compound  space group  method  density of states N(E) averaged over approximately EF ± 0.4 eV [states/eV per atom]  Voigt–Reuss–Hill shear modulus [GPa]  Hill-averaged Young's modulus [GPa]  C11 [GPa]  C12 [GPa]  C13 [GPa]
hexagonal Ni6HfGe4  P-6m2  r2SCAN meta-GGA  0.478  61.87  166.6  248.2  148.7  141.7